Computed values

[r²SCAN] La2 Pd5 Zn5 in Pmmm: G-modulus = 35 GPa, elastic modulus = 96 GPa